Simulation summary

Task: estimate the WC+SOC result for an atomically thin sheet of Cd2MgCl6 (space group P-31m, trigonal) (thickness of 2 layers).
Answer: computed band gap 3.89 eV

Task: estimate the GGA-PBE result for anti-NiAs-type NbN.
Answer: density of states within about 0.4 eV of the Fermi level 0.208 states/eV per atom

Q: What does GGA-PBEsol give for the zinc-blende GaAs(110) surface (slab thickness = 8.1 Å)?
A: The electron affinity is 3.85 eV.
Measurements on the (110) surface of GaAs (F-43m) find an electron affinity of 4.07 eV (single crystal, (110) face, photoelectric threshold minus gap).

Task: estimate the GGA-PBEsol result for P substituting for S in hexagonal ZnS (doped with 12.5% phosphorus) (remark: doubtful).
Answer: net spin moment of the cell 0.005 μB and largest spin moment on one atom 0.001 μB

Task: estimate the r²SCAN result for the hexagonal Y2O3(0001) surface (space group P-3m1, trigonal) (slab thickness = 5.9 Å).
Answer: ionization energy 6.67 eV

Q: What does GGA-PBEsol give for the Al2CuTi(110) surface (space group P4/mmm, tetragonal) (slab thickness = 6.0 Å)?
A: The mean distance to the nearest neighbour is 2.595 Å, the distance between the film's outermost nuclei is 4.105 Å and the shortest distance between two atoms is 2.527 Å.

Q: What does GGA-PBE give for Nb4C3N (space group Fmm2)?
A: The lattice constant a is 5.738 Å, the lattice constant b is 6.068 Å and the lattice constant c is 10.50 Å.

Q: What does PET-OMat-S (machine-learned potential) give for the NbTa2Ge3Si3(001) surface (space group C2, monoclinic) (slab thickness = 20.0 Å)?
A: The surface energy is 1.71 J/m2.

Q: What does PBE+D3(BJ) give for an atomically thin sheet of ordered WS1.5Se0.5 (space group Pmn21, orthorhombic) (thickness of 2 layers)?
A: The cleavage energy is 0.59 J/m2.

Task: estimate the GGA-PBE result for ordered Hf0.25Ti0.75 (space group Pmmm, orthorhombic).
Answer: formation energy 0.08 eV/atom

Task: estimate the PBEsol+D3(BJ) result for a (110) slab of beta-brass (ZnCu) (slab thickness = 18.8 Å) (remark: doubtful: it includes the strain energy of another functional's geometry).
Answer: surface energy 2.26 J/m2

Task: estimate the DFT-LDA result for the IrRu(110) surface (space group P4/mmm, tetragonal) (slab thickness = 11.4 Å).
Answer: density of states within about 0.2 eV of the Fermi level 1.176 states/eV per atom